First-principles data

Q: What does r2SCAN give for Ti2NbZn (P4/mmm)?
A: The net magnetization is 0.00 μB per atom.

Task: estimate the r2SCAN+rVV10 result for TiVP (#62).
Answer: net magnetization 0.00 μB per atom

Task: estimate the r2SCAN result for ZrWN2 (#123) (remark: the magnetic order is undecided).
Answer: net magnetization 0.00 μB per atom

Task: estimate the r2SCAN result for LaAgO2 (R-3m).
Answer: net magnetization 0.00 μB per atom

Task: estimate the r2SCAN0 result for AgGaTe2 (I-42d).
Answer: net magnetization 0.00 μB per atom

Task: estimate the r2SCAN result for Sc2Pd5Al (#55).
Answer: net magnetization 0.00 μB per atom

Q: What does r2SCAN+rVV10 give for BaMg2N2 (#164)?
A: The net magnetization is 0.00 μB per atom.

Task: estimate the r2SCAN+rVV10 result for CsMgAs (#129).
Answer: net magnetization 0.00 μB per atom

Task: estimate the r2SCAN result for ErCrO4 (I41/amd) (remark: 4f moments left out).
Answer: net magnetization 0.17 μB per atom

Q: What does r2SCAN give for CdAl4As4S (#82)?
A: The net magnetization is 0.00 μB per atom.

Q: What does r2SCAN give for ScWTc2 (#225) (remark: the magnetic order is undecided)?
A: The net magnetization is 0.07 μB per atom.

Q: What does r2SCAN give for vanadium monosulfide (#194)?
A: The net magnetization is 0.00 μB per atom.